We ran DFT-r2SCAN on manganese at the cobalt position (MnCo) in intermetallic NbIr2Co in P4/mmm (on 1 of 8 sublattice sites) (remark: doubtful) and found that its D(E) averaged from about 0.4 eV below to about 0.4 eV above E_F is 0.532 states/eV per atom, its degree of spin polarisation around E_F is -3.17 %, its total spin moment m_s of the cell is 4.25 μB and its maximum atom-resolved spin moment is 3.459 μB. We ran r2SCAN+SOC on calcium platinum aluminum germanide (CaPt2AlGe) in P4/nmm and found that its D(E) averaged from about 0.4 eV below to about 0.4 eV above E_F is 0.492 states/eV per atom.